First-principles data

Sc₆CoP₂ [P-62m] by r²SCAN => m(Co) 0.84 Bohr magnetons
Sc₂AuAlC [P4/mmm] by r²SCAN => shortest Al–C distance 1.95 angstrom, shortest Sc–C distance 2.27 angstrom, shortest Sc–Au distance 2.99 angstrom
AgSbF6 [Ia-3] by r²SCAN => slope of Eg versus pressure -84.1 meV/GPa, computed volume deformation potential of the band gap aV 3.01 eV, computed V(∂Eg^dir/∂V) 3.01 eV, bulk modulus 35.8 GPa
GdTeCl [P4/nmm] by r2SCAN+rVV10 => volume per atom 26 Å3/atom
BaVSi₂O₇ [I4/m] by HSE => computed smallest valence-to-conduction band separation at the same k-point 4.19 eV
BaY₂GeN₄ [Cmcm] by HSE => computed electronic band gap 1.9 eV
InGa3Te4 [P63mc] by r2SCAN+rVV10 => nearest-neighbour spacing d(Ga–Ga) 2.43 angstrom, shortest In–Ga distance 2.60 angstrom, shortest Ga–Te distance 2.68 angstrom, shortest In–Te distance 2.80 angstrom
ScGa₃N₄ [Cm] by r²SCAN => conduction-band effective mass 0.23 m₀
anti-K2NiF4-type Ca₄Bi₂O by r2SCAN+rVV10 => electron density-of-states effective mass 0.32 m₀, effective density of states for electrons at T = 300 K 4.6e+18 cm^-3, energy offset of the second conduction band from the first 0.38 eV, effective mass (holes) 0.37 m₀, m*_DOS,h 0.69 m₀, effective density of states in the valence band at 300 K 1.4e+19 cm^-3
Mg₂RuSn [P6₃/mmc] by r²SCAN => shear modulus 38.8 GPa, Young's modulus 102 GPa, lateral contraction ratio ν 0.31, ρ 5.77 g/cm3, bulk modulus 86.4 GPa, universal anisotropy index A^U 0.47
Cu(IO₃)₂ (cupric iodate) [P2₁/m] by r2SCAN + spin-orbit coupling => Cu orbital magnetic moment (spin quantization axis along [0.87 0 1]) 0.031 Bohr magnetons, m_orb(Cu) for M ∥ b 0.049 Bohr magnetons
FrNpSe₃ [Pm-3m] by r2SCAN+rVV10 => computed full band gap of the gapped spin channel 1.72 eV